{"formula": "MoCoMn2O6", "sg": "No. 146", "xc": "PBE+U", "max. atomic spin moment m_s [μ_B]": 4.600}
{"formula": "ZnAg4V3O8", "sg": "No. 12", "xc": "PBE+U", "max. atomic spin moment m_s [μ_B]": 1.880}